Calculated properties

- Ba2SrAg [Pnma], (010) surface, 11.1 Å film: PET-OMat-S (machine-learned potential) surface energy γ 0.22 J/m^2
- BaPdBiSb [P21/m], neutral missing Pd atom (v_Pd), relative to the pure elements, supercell of 32 atoms: hybrid DFT (HSE06) (remark: doubtful: it includes the strain energy of another functional's geometry) E_f 1.27 eV